Ni5Ag (P4/mmm), on the lattice of Pd5Ag | GGA-PBEsol (remark: doubtful: a control may not isolate what it is meant to, or may not be quite as described; without LO-TO splitting) | highest optical phonon frequency at Γ: 188 1/cm
La2AuO2 (I4/mmm) | optB88-vdW | formation energy per atom: -2.8 eV per atom
Ag2GaBO4 (I-4), +1.5% biaxial strain in the (001) plane | MACE-MPA-0+D3(BJ) (machine-learned potential) | energy relative to the unstrained structure: 1.728 meV per atom | average in-plane normal stress (+ tensile, − compressive): 1.553 GPa
rhombohedral ordered PbSe0.2Te0.8 (No. 160) | LDA (remark: doubtful: the gap is so narrow that the bands may be crossed or inverted) | calculated energy gap: 0.1 eV
AgZnGaSe3 (Cm) | HSE06 | calculated energy gap: 1.1 eV
monoclinic WZr2N3 (No. 12) | SevenNet-0 (machine-learned potential) | maximum phonon frequency at Γ (simulation cell): 458.0 1/cm
hexagonal CaSrNBr (No. 186) | HSE06 | calculated energy gap: 3.3 eV
monoclinic ZnCu2SiSeSTe2 (No. 8) | HISS | calculated energy gap: 1.4 eV